G0W0@r2SCAN (with r2SCAN's spin-orbit coupling added) run on scheelite-type barium molybdate(VI) in I4_1/a finished: calculated smallest direct gap from G0W0 with spin-orbit coupling = 6.60 eV, calculated energy difference between the lowest direct and fundamental quasiparticle gaps (G₀W₀ including spin–orbit coupling) = 0.00 eV
r2SCAN+rVV10 run on monoclinic Ag2HgGeTe2Se2 in C2 finished: modulus of rigidity = 13 GPa, Young's modulus = 33 GPa
r2SCAN+rVV10, without spin-orbit coupling, averaged at 300 K, over all directions run on orthorhombic RbYZnS3 in Cmcm finished: average effective mass of holes = 0.93 mₑ
the study of a defect (r2SCAN, along one configuration coordinate) run on tetragonal Cd2SnSiP4 in I-4, substitutional antimony impurity at the tin site finished: full width at half-maximum (FWHM) of the defect-related PL band at room temperature = 0.27 eV, Huang-Rhys factor of the defect = 6.5
r2SCAN+rVV10 run on tetragonal Pb9TiO11 in P4, (212)-oriented surface finished: surface energy = 0.46 J/m2
r²SCAN run on tetragonal Nb2W3 in I4/mmm finished: E_form = -0.05 eV atom⁻¹
r²SCAN run on trigonal La2O in P-3m1 finished: magnetic moment per atom = 0.00 μB per atom
HSE06+D3 run on rhombohedral AlSiTe in R-3m finished: magnetic moment per atom = 0.00 μB per atom
optB86b-vdW run on monoclinic KTlO in C2/m finished: E_form = -1.08 eV atom⁻¹
r²SCAN run on monoclinic RbV3O8 in P2_1/m finished: modulus of rigidity = 17 GPa, Young's modulus = 43 GPa
r²SCAN run on trigonal Ba3Sr2Ta4O15 in P-3m1 finished: crystallographic density Dx = 7.72 g/cc, formation energy with respect to competing phases = 24 meV atom⁻¹, cohesive energy of the solid = 6.80 eV atom⁻¹
r²SCAN run on BiPd2Te2 in P63/mmc, (0001) surface finished: adsorption energy of OH calculated with the r²SCAN functional = 1.16 eV, adsorption energy of OOH calculated with the r²SCAN functional = 4.55 eV, OH adsorption energy minus OOH adsorption energy with the r2SCAN meta-GGA functional = -3.389 eV
r²SCAN run on orthorhombic Ga15AlMo8O48 in Fmm2, (100)-oriented surface finished: surface energy = 0.75 J/m2
HSE06 run on BaAg2GeS4 in I-42m finished: calculated lowest direct bandgap = 2.08 eV
r²SCAN run on tetragonal BaPr2PdO5 in P4/mbm, (101)-oriented surface (remark: 4f levels left out) finished: E_vac − E_VBM = 4.02 eV
r2SCAN+rVV10 run on rhombohedral sodium hexachlorohafnate in R-3 finished: crystallographic density Dx = 3.19 g/cc, formation energy with respect to competing phases = 8 meV atom⁻¹, cohesive energy of the solid = 4.06 eV atom⁻¹